Computed values

formula & symmetry & functional & remark & Pugh ratio (K/G) & longitudinal speed of sound [km s⁻¹] & transverse speed of sound [km s⁻¹] & mean sound speed [km s⁻¹] & Debye temperature (Θ_D) [K] & κ_L,min [W/(m·K)] \\
\hline
orthorhombic Ho2Au & Pnma & DFT-r2SCAN & metallic, and in good metals electrons carry most of the heat & 2.75 & 3.02 & 1.50 & 1.68 & 170 & 0.39 \\
tetragonal Y4HfZn5 & P4/mmm & DFT-r2SCAN & metallic, and in good metals electrons carry most of the heat & 1.81 & 4.40 & 2.48 & 2.76 & 295 & 0.67 \\